Calculated properties

| compound | theory | remark | shortest Pd-C distance (centre to ligand) [Å] | longest Pd-C distance (centre to ligand) [Å] | intrinsic atomic orbital charge on the central Pd [e] | Bader charge on the central Pd [e] |
|---|---|---|---|---|---|---|
| gaseous Pd(C5Me5)2 | PBE0-D3(BJ) | a ground state's spin is unsure | 2.151 | 2.665 | 0.62 | 0.34 |